Calculated properties

| compound | system | method | remark | result |
|---|---|---|---|---|
| Ga vacancy near the Al2O3/GaN(0001) interface | d = 0.8 Å into GaN, interface 1: Ga-polar GaN(0001)/Al2O3 | DFT (r2SCAN) | one site in one model; a metastable level in HSE06; includes a wider rearrangement of the stack; the same calculation in HSE06 missed its lab check | thermodynamic charge transition level ε(-1/-2) referenced to the GaN valence band maximum 1.20 eV |
| an N vacancy near the interface of SiO2 on GaN(1-100) | 0.5 Å into the GaN from interface 1, at a site bonded to 3 Ga + 1 Si | hybrid DFT (HSE06) | one site in one model; one charge is only metastable; this method missed its lab check | thermodynamic charge transition level ε(-1/-2) referenced to the GaN valence band maximum 4.13 eV; conduction band minimum of GaN minus the (-1/-2) charge transition level -0.92 eV; E(-1/-2) − EV, with EV of amorphous SiO2 5.03 eV; depth of the (-1/-2) defect level below the conduction band edge of amorphous SiO2 2.45 eV; thermodynamic charge transition level ε(-2/-3) referenced to the GaN valence band maximum 4.66 eV; conduction band minimum of GaN minus the (-2/-3) charge transition level -1.45 eV |